First-principles data

Formula, System, Method, Remark, Result
polar orthorhombic (Pca21) ZrO2 with Zn on 6.25% of the cation sites and Mo on 6.25% of the cation sites, "stress-free, one quasi-random Zr28Zn2Mo2O64 cell, uniform polarization reversal with the polar and spacer layers swapping roles", PBEsol, not checked against measurements, polarization reversal barrier 27.8 meV per formula unit; energy difference between the reversed and initial states at fixed dopant positions 12.1 meV per formula unit; P_sp (half the switching charge along c) 47.3 μC cm⁻²
Sc-doped polar orthorhombic HfO2 (Pca2₁) with Sc on 6.25% of cation sites and charge-compensating vacancies on 1.56% of O sites, "(111) film, -1% biaxial strain, Hf30Sc2O63 SQS cell, homogeneous polarization switching via the tetragonal phase", r²SCAN+rVV10, not checked against measurements, polarization reversal barrier 64.4 meV per formula unit; energy difference between the reversed and initial states at fixed dopant positions 4.5 meV per formula unit; P_sp (half the switching charge along c) 52.1 μC cm⁻²; out-of-plane spontaneous polarisation 30.7 μC cm⁻²
Ce-doped polar orthorhombic ZrO2 (Pca2₁) with Ce on 12.5% of cation sites, "ε = +2% (biaxial), (111) film, Zr28Ce4O64 SQS supercell, uniform P reversal, oxygen moving across the cation planes via a Pbcm structure", PBEsol, not checked against measurements, polarization reversal barrier 148.2 meV per formula unit; energy difference between the reversed and initial states at fixed dopant positions -6.2 meV per formula unit; P_sp (half the switching charge along c) 75.1 μC cm⁻²
"Ca- and Ta-codoped o-Hf0.5Zr0.5O2 (Pca2₁), Ca at 3.12% and Ta at 6.25% of the cation sublattice", "σ = 0, Zr15Hf14Ta2CaO64 SQS (one configuration), homogeneous P reversal through P4_2/nmc", r2SCAN, not checked against measurements, polarization reversal barrier 54.0 meV per formula unit; energy difference between the reversed and initial states at fixed dopant positions -4.1 meV per formula unit; P_sp (half the switching charge along c) 52.0 μC cm⁻²
"wurtzite AlN alloyed with Ca and Hf at 16.7% and 16.7% of the cation sites, respectively", "(0001) layer under equibiaxial strain of +3%, one Al32Ca8Hf8N48 special quasi-random cell, domain-wall-free polarity inversion through the h-BN-like layered structure", r2SCAN, not checked against measurements, polarization reversal barrier 160.6 meV per formula unit; energy difference between the reversed and initial states at fixed dopant positions -16.0 meV per formula unit; P_sp (half the switching charge along c) 95.5 μC cm⁻²
"wurtzite ZnO alloyed with Li and Sc at 8.33% and 8.33% of the cation sites, respectively", "stress-free, one Zn40Li4Sc4O48 SQS, homogeneous ferroelectric reversal along the path through the layered-hexagonal nonpolar reference", r2SCAN, not checked against measurements, polarization reversal barrier 58.6 meV per formula unit; energy difference between the reversed and initial states at fixed dopant positions -0.8 meV per formula unit; P_sp (half the switching charge along c) 76.8 μC cm⁻²
Nd-doped polar orthorhombic ZrO2 (Pca2₁) with Nd on 6.25% of cation sites and charge-compensating vacancies on 1.56% of O sites, "(001)-oriented film at 0% epitaxial strain, biaxial, one Zr30Nd2O63 special quasirandom structure, uniform switching in which polar layers become spacers and vice versa", PBEsol, not checked against measurements, polarization reversal barrier 33.1 meV per formula unit; energy difference between the reversed and initial states at fixed dopant positions 21.8 meV per formula unit; P_sp (half the switching charge along c) 46.8 μC cm⁻²
In-doped polar orthorhombic ZrO2 (Pca2₁) with In on 6.25% of cation sites and charge-compensating vacancies on 1.56% of O sites, "ε = -2% (biaxial), (111) film, Zr30In2O63 SQS supercell, uniform P reversal, oxygen moving across the cation planes via a Pbcm structure", HSE06 on r²SCAN+rVV10 geometries, not checked against measurements, polarization reversal barrier 158.0 meV per formula unit
"Al- and Ta-codoped o-ZrO2 (Pca2₁), Al at 6.25% and Ta at 6.25% of the cation sublattice", "ε = 0% (biaxial), (001) film, Zr28Al2Ta2O64 SQS supercell, uniform P reversal, oxygen moving across the cation planes via a Pbcm structure", HSE06 on r²SCAN+rVV10 geometries, not checked against measurements, polarization reversal barrier 171.0 meV per formula unit
Sr-doped polar orthorhombic Hf0.75Zr0.25O2 (Pca2₁) with Sr on 6.25% of cation sites and charge-compensating vacancies on 3.12% of O sites, "σ = 0, Hf23Zr7Sr2O62 SQS (one configuration), homogeneous P reversal through P4_2/nmc", r²SCAN+rVV10, not checked against measurements; the tetragonal structure is distorted, polarization reversal barrier 69.0 meV per formula unit; energy difference between the reversed and initial states at fixed dopant positions 68.2 meV per formula unit; P_sp (half the switching charge along c) 41.8 μC cm⁻²
"wurtzite AlN alloyed with Be and Sn at 12.5% and 12.5% of the cation sites, respectively", "stress-free, one Al36Be6Sn6N48 SQS, homogeneous ferroelectric reversal along the path through the layered-hexagonal nonpolar reference", HSE06 on r²SCAN+rVV10 geometries, not checked against measurements, polarization reversal barrier 273.9 meV per formula unit